Computed values

| crystal | method | remark | adsorption energy relative to the free atom (negative = bound) [eV] |
|---|---|---|---|
| a single Ru adatom on bare TiN(100) | RPBE | the same calculation in r2SCAN+rVV10 missed its lab check on metal adatoms; the program warned about an electronic state | -3.147 |
| single Mo adatom on the Co_0.75Al_0.25 top layer of Co(0001) | r2SCAN+rVV10 | this method missed its lab check on metal adatoms; the added element's arrangement is assumed | -3.285 |
| adsorbed Co monomer on compressively strained Cu(111) (1.5%, biaxial) | r2SCAN+rVV10 | this method missed its lab check on metal adatoms | -3.128 |
| isolated W adatom on W(110) with 0.25 ML of Ni substituted into the surface layer | RPBE | the same calculation in r2SCAN+rVV10 missed its lab check on metal adatoms; the added element's arrangement is assumed | -6.565 |
| single platinum adatom on Pt(111) under a 3% biaxial compressive strain | r2SCAN+rVV10 | this method missed its lab check on metal adatoms; the program warned about an electronic state | -4.642 |
| adsorbed Mo monomer on clean θ-TaN(0001) (Ta-terminated) | RPBE | the same calculation in r2SCAN+rVV10 missed its lab check on metal adatoms | -4.762 |
| single Rh adatom on bare wurtzite ZnO(10-10) | r2SCAN+rVV10 | this method missed its lab check on metal adatoms | -2.343 |
| a single Mo adatom on diamond(111), with one H on each top C atom | DFT (PBEsol) | the same calculation in r2SCAN+rVV10 missed its lab check on metal adatoms; the adatom is metastable, as it's lower once it enters or rearranges the surface; it has partly or wholly broken a bond of the surface | -0.622 |
| isolated Ir adatom on Ir(111) with 0.25 ML of Au substituted into the surface layer | RPBE | the same calculation in r2SCAN+rVV10 missed its lab check on metal adatoms; the added element's arrangement is assumed | -4.916 |
| single Mo adatom on the Ta_0.75Ru_0.25 top layer of Ta(110) | RPBE | the same calculation in r2SCAN+rVV10 missed its lab check on metal adatoms; the added element's arrangement is assumed | -4.608 |
| single Si adatom on bare C54-TiSi2(001) | rev-vdW-DF2 | not checked against measurements; the thin slab distorts; the surface is metastable, as it has a lower form | -5.011 |
| single Cu atom adsorbed on Mg(0001) | DFT (PBEsol) | the same calculation in r2SCAN+rVV10 missed its lab check on metal adatoms | -2.779 |
| single Mo atom adsorbed on Ag(111) | RPBE | the same calculation in r2SCAN+rVV10 missed its lab check on metal adatoms | -1.437 |
| single Co adatom on the Ru_0.75In_0.25 top layer of Ru(0001) | r2SCAN+rVV10 | this method missed its lab check on metal adatoms; the slab's magnetism may be an artefact; the added element's arrangement is assumed | -3.804 |
| single Cu atom adsorbed on Ti(0001) | DFT (PBEsol) | the same calculation in r2SCAN+rVV10 missed its lab check on metal adatoms; the program warned about an electronic state | -3.883 |
| one manganese atom adsorbed on the bare (001) face of β-phase Mo<sub>2</sub>N | RPBE | the same calculation in r2SCAN+rVV10 missed its lab check on metal adatoms | -2.266 |
| one titanium atom adsorbed on a 1T-phase HfS<sub>2</sub> monolayer | rev-vdW-DF2 | the same calculation in r2SCAN+rVV10 missed its lab check on metal adatoms | -4.688 |
| single Cu adatom on a MoTe<sub>2</sub> monolayer | HSE06+D3(BJ)//r2SCAN+rVV10 | the same calculation in r2SCAN+rVV10 missed its lab check on metal adatoms | -1.614 |
| single Cu adatom on the Mo_0.75In_0.25 top layer of Mo(110) | RPBE | the same calculation in r2SCAN+rVV10 missed its lab check on metal adatoms; the added element's arrangement is assumed | -2.878 |
| a single Ru adatom on two layers of pseudomorphic Ru on Rh(111) | r2SCAN+rVV10 | this method missed its lab check on metal adatoms; the slab's magnetism may be an artefact; the added element's arrangement is assumed | -5.178 |
| single Mo adatom on monolayer MoS2 under 1.5% of biaxial tension | HSE06+D3(BJ)//r2SCAN+rVV10 | the same calculation in r2SCAN+rVV10 missed its lab check on metal adatoms; the adatom is metastable, as it's lower once it enters or rearranges the surface | -1.656 |
| single Zn adatom on bare α-quartz SiO2(0001), closed by siloxane bridges | HSE06+D3(BJ)//r2SCAN+rVV10 | the same calculation in r2SCAN+rVV10 missed its lab check on metal adatoms | -0.235 |
| single Ag adatom on a WSe<sub>2</sub> monolayer | HSE06+D3(BJ)//r2SCAN+rVV10 | the same calculation in r2SCAN+rVV10 missed its lab check on metal adatoms | -0.752 |
| a single Pt adatom on bare β-Si3N4(0001) | HSE06+D3(BJ)//r2SCAN+rVV10 | the same calculation in r2SCAN+rVV10 missed its lab check on metal adatoms; the surface is metastable, as it has a lower form | -5.280 |